Calculated properties

Compound & Symmetry & Case & Theory & Remark & Isotropic hyperfine coupling constant of ¹⁷⁷Hf [MHz] & ¹⁷⁷Hf anisotropic hyperfine parameter b (A∥ = a + 2b) [MHz] \\
\hline
monoclinic HfO2 & P21/c & Ti on Hf's site next to a vacancy of O, charge +1, spin 1/2, on the O site with 3 Hf at a mean 2.08 Å, about C1 symmetry, nucleus: Hf with 6 O at 2.00 to 2.21 Å, 3.56 Å from the atom with the most spin & DD-PBE0 on HSE06 geometries & hardly checked against measurements for such a metal; the isotropic part lacks core polarization & -5.09 & 0.94 \\
HfZrO4 & Pc & F on O's site, polar orthorhombic phase, Hf and Zr in alternate (001) planes, charge 0, spin 1/2, on the O site with 1 Hf and 2 Zr at a mean 2.11 Å, about C1 symmetry, nucleus: Hf with 7 O at 2.04 to 2.27 Å, 3.49 Å from the atom with the most spin & r2SCAN on HSE06 geometries & hardly checked against measurements for such a metal; the isotropic part lacks core polarization & 4.66 & -0.36 \\